Calculated properties

r2SCAN+rVV10 with HSE06 band edges gives wurtzite-structured zinc oxide (11−20) with an antimony(0001) overlayer an n-type barrier height of 0.531 eV. r2SCAN+rVV10 with HSE06 band edges predicts that the fcc copper(110)/pyrite-type platinum diarsenide (110) interface (remark: this method failed a lab check: a barrier's change between two metals on one substrate) has an n-type barrier height of 0.385 eV. r2SCAN+rVV10 with HSE06 band edges predicts that the fcc aluminum(100)/rhombohedral Ca2AsI(10-14) interface (remark: this method failed a lab check: a barrier's change between two metals on one substrate) has an n-type barrier height of 0.791 eV and a p-type barrier height of 1.31 eV. r2SCAN+rVV10 with HSE06 band edges gives orthorhombic perovskite-structured lanthanum scandate (100) with a rhodium(001) overlayer an n-type barrier height of 2.64 eV. r2SCAN+rVV10 with HSE06 band edges gives the monoclinic niobium diarsenide (20-1)/monoclinic lutetium tantalate (11-1) interface (remark: this method failed a lab check: a barrier's change between two metals on one substrate) an n-type barrier height of 2.19 eV and a p-type barrier height of 3.52 eV. r2SCAN+rVV10 with HSE06 band edges gives the tetragonal CoPt(001)/tetragonal barium peroxide (001) interface (remark: this method failed a lab check: a barrier's change between two metals on one substrate) an n-type barrier height of 3.12 eV and a p-type barrier height of 0.734 eV. r2SCAN with HSE06 band edges predicts that the iridium monosilicide/CdZnTe2(001) interface (remark: this method failed a lab check: a barrier's change between two contacts on one III–V crystal; this method failed a lab check: a barrier's change between two nitrides or other such compounds on Si or Ge) has an n-type barrier height of 0.776 eV and a p-type barrier height of 0.701 eV. r2SCAN+rVV10 with HSE06 band edges gives the orthorhombic nickel monosilicide (111)/tetragonal bismuth oxyselenide (101) interface (remark: this method failed a lab check: a barrier's change between two metals on one substrate) an n-type barrier height of -0.367 eV and a p-type barrier height of 1.32 eV. r2SCAN+rVV10 with HSE06 band edges gives the cubic nickel monoaluminide (110)/rhombohedral barium titanate (11-20) interface (remark: this method failed a lab check: a barrier's change between two metals on one substrate) an n-type barrier height of 0.194 eV and a p-type barrier height of 3.47 eV. r2SCAN+rVV10 with HSE06 band edges gives the monolayer MoSSe (Se side down)/lead(111) interface (remark: this method failed a lab check: a barrier's change between two contacts, against spectra) an n-type barrier height of 0.607 eV and a p-type barrier height of 1.34 eV. r2SCAN+rVV10 with HSE06 band edges gives the hexagonal zinc(0001)/α-ThSiO4(100) interface (remark: this method failed a lab check: a barrier's change between two metals on one substrate) an n-type barrier height of 2.31 eV and a p-type barrier height of 4.50 eV. r2SCAN with HSE06 band edges gives Ru2Si on BP(001) (remark: this method failed a lab check: a barrier's change between two contacts on one III–V crystal; this method failed a lab check: a barrier's change between two nitrides or other such compounds on Si or Ge) an n-type barrier height of 1.41 eV and a p-type barrier height of 0.541 eV. r2SCAN+rVV10 with HSE06 band edges predicts that the C15 YNi2(110)/rhombohedral KTbS2(10-14) interface (remark: this method failed a lab check: a barrier's change between two metals on one substrate; 4f levels left out) has an n-type barrier height of 0.400 eV and a p-type barrier height of 2.74 eV. r2SCAN+rVV10 with HSE06 band edges gives the orthorhombic titanium monosilicide (110)/trigonal gallium arsenate (01-12) interface (remark: this method failed a lab check: a barrier's change between two metals on one substrate) an n-type barrier height of 1.34 eV and a p-type barrier height of 3.97 eV. r2SCAN+rVV10 with HSE06 band edges predicts that the fcc silver(110)/rhombohedral RbLuS2(10-14) interface (remark: this method failed a lab check: a barrier's change between two metals on one substrate) has an n-type barrier height of 0.879 eV and a p-type barrier height of 2.35 eV. r2SCAN+rVV10 with HSE06 band edges gives the hexagonal AuSn(0001)/antifluorite potassium telluride (111) interface (remark: this method failed a lab check: a barrier's change between two metals on one substrate) an n-type barrier height of 0.993 eV and a p-type barrier height of 1.79 eV. r2SCAN+rVV10 with HSE06 band edges predicts that Fm-3m NbN(100) on Pnma Cs2S(001) (remark: this method failed a lab check: a barrier's change between two metals on one substrate) has an n-type barrier height of 1.14 eV and a p-type barrier height of 2.08 eV. r2SCAN+rVV10 with HSE06 band edges predicts that the cubic LaNi2(110)/rhombohedral NaInSe2(01-12) interface (remark: this method failed a lab check: a barrier's change between two metals on one substrate) has an n-type barrier height of -0.0942 eV and a p-type barrier height of 1.88 eV. r2SCAN+rVV10 with HSE06 band edges predicts that P-6m2 NbN(10-11) on Pnma Sb2S3(100) (remark: this method failed a lab check: a barrier's change between two metals on one substrate) has an n-type barrier height of 0.179 eV and a p-type barrier height of 1.61 eV. r2SCAN+rVV10 with HSE06 band edges gives the monolayer platinum diselenide/nickel disilicide (110) interface (remark: this method failed a lab check: a barrier's change between two contacts, against spectra) an n-type barrier height of 0.792 eV and a p-type barrier height of 0.949 eV. r2SCAN+rVV10 with HSE06 band edges predicts that Fm-3m Cu(110) on P4/ncc Sr3SiO5(101), fit 2 (remark: this method failed a lab check: a barrier's change between two metals on one substrate) has an n-type barrier height of 2.55 eV and a p-type barrier height of 3.06 eV. r2SCAN+rVV10 with HSE06 band edges predicts that the cubic calcium(100)/antifluorite potassium telluride (110) interface, lattice match 3 (remark: this method failed a lab check: a barrier's change between two metals on one substrate) has an n-type barrier height of 0.204 eV and a p-type barrier height of 2.58 eV. r2SCAN+rVV10 with HSE06 band edges predicts that Pnnm CuSe2(001) on I41/amd YVO4(110) (remark: this method failed a lab check: a barrier's change between two metals on one substrate) has an n-type barrier height of 0.903 eV and a p-type barrier height of 3.55 eV. r2SCAN+rVV10 with HSE06 band edges predicts that the cubic iridium(111)/hexagonal indium nitride (0001)A interface (remark: this method failed a lab check: a barrier's change between two metals on one substrate) has an n-type barrier height of -0.282 eV and a p-type barrier height of 0.966 eV.